Calculated properties

When orthorhombic Ni2BaSi2 (space group Cmcm) is calculated with r2SCAN meta-GGA, the net magnetic moment μ is 0.00 μB/atom.